Simulation summary

Within PBE+D3(BJ), Te-site Br (site 1 of 2) in InGaSeTe [P1] (1 in every 8 substituted) (remark: doubtful) is found to have a ΔE_sub of -0.07 eV.
The (11-20) surface plane of ordered Hf0.5Zr0.5N [P-6m2] (9.4 Å slab) was studied in PBE, where its WF equals 3.17 eV.
Within PBE0@PBE, a two-dimensional crystal of Bi2Sb2SeS5 (remark: doubtful) is found to have an ionization potential of 6.74 eV.
Within optB88-vdW, a neutral vacant Hf site in FeB-type HfSi [Pnma] (32 atoms per supercell) is found to have an electronic density of states near the Fermi level (within about 0.4 eV) of 0.367 states/eV per atom.
When CdS (P63mc) is measured, the formation enthalpy is -144 kJ/mol (298 K). CdS [P6_3/mmc] was studied in vdW-DF-cx (remark: doubtful: it includes the strain energy of another functional's geometry), where its formation energy from the elements equals -0.57 eV atom⁻¹.
Within SCAN, PtNiSi2 [Pm] is found to have a calculated band-gap energy of 0.00 eV.
A neutral H interstitial in Al2PAs [R3m] (28-atom cell, from the pure elements) was studied in PBE (remark: doubtful: it includes the strain energy of another functional's geometry), where its formation enthalpy equals 2.00 eV.
A neutral vacant N site (site 1 of 3) in Ga5AlN6 [P31m] (36-atom cell, μi = μi(pure element)) was studied in MACE-MPA-0 (machine-learned potential), where its formation enthalpy equals 3.97 eV.
Li12Cl9IBr2 [C2/m] was studied in PBE, where its effective mass of electrons equals 0.45 m₀.
CaMnBi2 [P4/nmm] was studied in r²SCAN (remark: not the ground state), where its magnetization M equals 1.04 μB per atom.
The (11-20) surface plane of hexagonal Li3P [P6_3/mmc] (4.2 Å slab) was studied in HSE06@PBE, where its ionization potential equals 3.55 eV.
The (010) surface plane of Y2Sc2AlPN4 [Imm2] (6.8 Å slab) was studied in PBEsol, where its WF equals 3.10 eV.
Within LDA, rhombohedral perovskite LaCuO3 (remark: doubtful: it includes the strain energy of another functional's geometry) is found to have a formation energy from the elements of -2.30 eV atom⁻¹.
Within PBEsol, ordered InAs0.6Sb0.4 [Cm] is found to have a cell length a of 14.66 angstrom, a cell parameter along the b axis of 4.439 angstrom, a length of lattice vector c of 10.84 angstrom, a ρ_calc of 5.653 g/cm³, an average distance from each atom to its closest neighbor of 2.672 angstrom and a lattice angle β of the conventional cell of 119.7 °.
Within r2SCAN+SOC, the (110) surface plane of HfPdBi [I4mm] (7.2 Å slab) is found to have an electronic density of states near the Fermi level (within about 0.2 eV) of 0.755 states/eV per atom.
Within PET-OMat-S (machine-learned potential), a neutral Al interstitial in YGa4AlN6 [Cm] (36-atom cell, from the pure elements) is found to have a formation enthalpy of 5.52 eV.
The (110) surface plane of CoCuAl [I4mm] (4.0 Å slab) was studied in r²SCAN (remark: doubtful), where its WF equals 4.51 eV.
The neutral Zn self-interstitial in Cd5ZnS2Se4 [P3m1] (36 atoms per supercell) was studied in PBEsol (remark: doubtful), where its calculated maximum gap around the Fermi energy equals 0.280 eV and its calculated energy of the lowest unoccupied state relative to the highest occupied state equals 0.280 eV.
Within vdW-DF-C09, the (10-10) surface plane of L11 PtCu (5.5 Å slab) is found to have a WF of 5.22 eV.
A neutral vacant Si site in Ni2Si [Fm-3m] (supercell of 24 atoms, under nickel-rich conditions) was studied in r²SCAN, where its formation enthalpy equals 1.67 eV.
Sn3Si [P3m1] was studied in PBE, where its ρ_calc equals 4.959 g/cm³, its average distance from each atom to its closest neighbor equals 2.699 angstrom, its cell length a equals 4.476 angstrom, its length of lattice vector c equals 7.414 angstrom, its average nearest-neighbor distance around Si (CN = 4) equals 2.691 angstrom and its average nearest-neighbor distance around Sn (CN = 4) equals 2.779 angstrom.
LuVSe4 [I41/amd] was studied in PBEsol, where its volume equals 25.9 Å³ per atom.
Si-site Ga in TaSiAs [P4/nmm] (1 in every 8 substituted) was studied in AM05, where its electronic density of states near the Fermi level (within about 0.4 eV) equals 0.239 states/eV per atom.
Within PBE, Sb substituting for As (next to 6 Zr) in HfZrAs2 [P-6m2] (1 in 16) is found to have an electronic density of states near the Fermi level (within about 0.4 eV) of 0.334 states/eV per atom.
Within HSE06, the (100) surface of ZrO2 [P42/nmc] (5.4 Å film) is found to have an ionization potential of 5.90 eV.
NbV3Se8 [C2/m] was studied in r²SCAN, where its magnetization M equals 0.35 μB per atom.
Within PET-OMAD-S (machine-learned potential), Zn8SeS3Te4 [I-4m2] is found to have a formation energy from the elements of -0.55 eV atom⁻¹.
Within GLLB-SC, a two-dimensional crystal of BiSb3Se2Te4 is found to have an effective mass of electrons of 0.12 m₀.
The neutral Ag self-interstitial in hexagonal close-packed Ag (36 atoms per supercell) was studied in PBEsol, where its maximum displacement of a host atom from its unrelaxed position equals 1.445 angstrom.
TiIrO4 [P2_1/c] was studied in PW91, where its electronic density of states near the Fermi level (within about 0.4 eV) equals 0.377 states/eV per atom.
Within PBE+D3(BJ), a sheet of TaSe2 [P63/mmc] (2 layers) is found to have an average distance from each atom to its closest neighbor of 2.595 angstrom, a thickness d from the bottommost to the topmost atom of 9.564 angstrom and a mean spacing of neighbouring layers of 6.196 angstrom.
A two-dimensional crystal of 1T-TiSe2 (3-layer) was studied in PBE+D3(BJ), where its WF equals 5.35 eV.